{"compound": "V₄CoPt₅", "space_group": "Pmmm", "method": "DFT (r2SCAN)", "electrons per atom (filled shells, V 3d)": 3.9, "band centre from the Fermi level (filled shells, V 3d) [eV]": -1.99, "electrons per atom (filled shells, Co 3d)": 7.7, "band centre from the Fermi level (filled shells, Co 3d) [eV]": -2.40, "electrons per atom (filled shells, Pt 5d)": 8.9, "band centre from the Fermi level (filled shells, Pt 5d) [eV]": -4.30}
{"compound": "Cs2TeOF4", "space_group": "Cmcm", "method": "hybrid DFT (HSE06)", "calculated least direct gap [eV]": 6.69, "calculated band gap with spin-orbit coupling [eV]": 6.57, "calculated least direct gap with spin-orbit coupling [eV]": 6.60}
{"compound": "La₈NiRh₅", "space_group": "I4̄", "method": "DFT (r2SCAN)", "nearest neighbours (La–Rh) [Å]": 2.82, "nearest neighbours (La–Ni) [Å]": 2.84}
{"compound": "C6H8N4O4", "space_group": "Cc", "method": "r²SCAN+rVV10", "calculated least direct gap [eV]": 2.48}
{"compound": "CaSc4Pt5", "space_group": "P4/mmm", "method": "DFT (r2SCAN)", "daylight through a 10 nm film [%]": 49, "width of hyperbolic range [eV]": 0.00, "mean interband ε2 from 800 to 2500 nm": 29}
{"compound": "Ba₃In₁₁", "space_group": "Immm", "method": "DFT (r2SCAN)", "plasma frequency [eV]": 3.85, "rms Fermi velocity [×10⁵ m/s]": 6.42, "resistivity times mean free path [×10⁻¹⁶ Ω m²]": 23.0, "lowest plasma frequency [eV]": 3.37, "highest plasma frequency [eV]": 4.25, "resistivity times mean free path along best axis [×10⁻¹⁶ Ω m²]": 20.7}
{"compound": "Fe₆GeSi", "space_group": "P4/mmm", "method": "DFT (r2SCAN)", "unscreened plasma energy of free electrons [eV]": 5.28, "plasmonic quality −ε1/ε2 at 633 nm": 0.25, "sunlight absorbed by an opaque piece [%]": 38, "daylight through a 10 nm film [%]": 22, "mean interband ε2 from 800 to 2500 nm": 30}
{"compound": "Pb₂CdUS₆", "space_group": "R3", "method": "r²SCAN + SOC", "valence spin splitting [meV]": 42, "conduction spin splitting [meV]": 90}
{"compound": "BiAuOS", "space_group": "P21", "method": "DFT (r2SCAN)", "electrons per atom (filled shells, Bi 6s)": 1.8, "band centre from the valence band top (filled shells, Bi 6s) [eV]": -9.70, "electrons per atom (filled shells, Bi 6p)": 1.5, "band centre from the valence band top (filled shells, Bi 6p) [eV]": -4.52, "electrons per atom (filled shells, Au 5d)": 9.5, "band centre from the valence band top (filled shells, Au 5d) [eV]": -3.34}
{"compound": "Sr₂BiV₃O₁₁", "space_group": "P1̄", "method": "DFT (r2SCAN)", "mean electron effective mass [electron masses]": 4.90}
{"compound": "Mn₃TeS₈", "space_group": "R3̄m", "method": "r²SCAN+rVV10", "band centre from the Fermi level (filled shells, S 3p) [eV]": -3.57}
{"compound": "SrGa₂Br₈", "space_group": "C2/m", "method": "hybrid DFT (HSE06)", "calculated band gap [eV]": 4.3}
{"compound": "Ti₂CuAl₃", "space_group": "R3̄m", "method": "DFT (r2SCAN)", "log moment slope with log volume": 0.83, "hydrostatic bulk modulus [GPa]": 127}
{"compound": "MgNi₃In₂", "space_group": "Cmmm", "method": "DFT (r2SCAN)", "wavelength (dip in reflectance) [nm]": 410, "reflectance (dip in reflectance) [%]": 34}
{"compound": "In₄Bi", "space_group": "Cmce", "method": "r²SCAN+rVV10", "reflectance (450 nm) [%]": 78, "reflectance (550 nm) [%]": 78, "reflectance (633 nm) [%]": 81, "reflectance (650 nm) [%]": 81}
{"compound": "BiSb₇Te₁₂", "space_group": "C2/m", "method": "r²SCAN+rVV10", "field gradient Vzz (Bi) [×10²¹ V/m²]": 5.31, "field gradient's asymmetry (Bi)": 0.15, "quadrupole coupling size (Bi) [MHz]": 54.2, "highest NQR line (Bi) [MHz]": 9.02}
{"compound": "Zr2Br3Cl3", "space_group": "P-62m", "method": "r²SCAN+rVV10", "field gradient Vzz (Zr) [×10²¹ V/m²]": -13.1, "field gradient's asymmetry (Zr)": 0.00, "quadrupole coupling size (Zr) [MHz]": 55.9, "highest NQR line (Zr) [MHz]": 16.8, "field gradient Vzz (Br) [×10²¹ V/m²]": -11.0, "field gradient's asymmetry (Br)": 0.53}
{"compound": "Hf2NiN", "space_group": "Cmcm", "method": "DFT (r2SCAN)", "states at the Fermi level per eV per atom of its element (Hf 5d)": 0.65, "states at the Fermi level per eV per atom of its element (Ni 3d)": 0.36, "states at the Fermi level per eV per atom of its element (N 2p)": 0.12}
{"compound": "Pd₃Cu", "space_group": "I4/mmm", "method": "DFT (r2SCAN)", "shear modulus [GPa]": 51.0, "Young's modulus [GPa]": 140, "Poisson ratio": 0.37, "density [g/cm³]": 11.2, "hydrostatic bulk modulus [GPa]": 178, "universal anisotropy index": 1.9}
{"compound": "CuPdBr₄", "space_group": "C2/m", "method": "r²SCAN+U+rVV10", "nearest neighbours (Cu–Br) [Å]": 2.42, "nearest neighbours (Pd–Br) [Å]": 2.45}
{"compound": "TaW₂", "space_group": "P3̄m1", "method": "DFT (r2SCAN)", "formation energy [eV per atom]": -0.1}
{"compound": "SrRu₂AsP", "space_group": "I4mm", "method": "DFT (r2SCAN)", "quadrupole coupling size (Ru) [MHz]": 55.1, "highest NQR line (Ru) [MHz]": 16.1, "field gradient Vzz (As) [×10²¹ V/m²]": -1.64, "field gradient's asymmetry (As)": 0.00, "quadrupole coupling size (As) [MHz]": 12.3, "highest NQR line (As) [MHz]": 6.15}
{"compound": "Ba₃SbP", "space_group": "P2₁/c", "method": "r²SCAN+rVV10", "electrons per atom (filled shells, P 3p)": 5.0, "band centre from the valence band top (filled shells, P 3p) [eV]": -0.84}
{"compound": "Rb₃NiO₃", "space_group": "Cmcm", "method": "r²SCAN+U", "energy above hull [meV/atom]": 30, "density [g/cm³]": 4.00}